{"formula": "amorphous InGaZnO4 quenched at 270 K/ps", "case": "O atom (neighbours Ga at 1.85 Å (which has 4 O), Zn at 1.91 Å (4 O), Zn at 1.97 Å (4 O)), non-defective cell, melt-quench realization 1, spectrum broadened by 1 eV, photon energies calibrated using the experimental ZnO peak", "xc": "r2SCAN with half a core hole", "remark": "such values missed their lab check; a learned potential made the glass", "onset of the O K-edge absorption (where the cross-section reaches 0.25 Mb) [eV]": 531.69, "centroid of the O K-edge absorption (over 528 to 548 eV) [eV]": 538.74, "peak energy of the O K-edge absorption (1st of 2 peaks) [eV]": 535.8, "peak energy of the O K-edge absorption (2nd of 2 peaks) [eV]": 540.6}